First-principles data

crystal; space group; theory; remark; ΔE_f [eV/atom]
MnAlGe (manganese aluminum germanide); I4mm; WC; -; -0.2
TlGaF₆; R3̄; RPA@r2SCAN; -; -2.3
Zr₃SnS₄Se₄; P3m1; rev-vdW-DF2; -; -1.2
CsK3S2; P-4m2; r2SCAN; -; -1.2
NiIn5; P4/mmm; LDA; doubtful: it includes the strain energy of another functional's geometry; 0.0
Ag₂CsBr₃; Cmcm; PBEsol; -; -0.9
Nb₂CaBaO₆; P4/mmm; r2SCAN; -; -3.1
Cd₅Zn₃Na₂P₂As₄; Fmm2; r2SCAN; -; -0.2
Al3B5N5P3; P3m1; r2SCAN+rVV10; -; -0.3
ZnCd₅S₃Te₃; Cm; MACE-MPA-0 (machine-learned potential); -; -0.6
Al₃Ga₄P₂As₅; Imm2; HSE06; -; -0.6
RuZr5N5; C2/m; r2SCAN; -; -1.4
Cr₆TiGe₆; P6/mmm; PET-OMat-S (machine-learned potential); -; -0.1
LaNaK₂F₆; P4/mbm; MS1; -; -3.3
Pt₂HfY; P4/mmm; HSE06; doubtful: it includes the strain energy of another functional's geometry; -1.3
AuRh₃; Cmmm; LDA; -; 0.2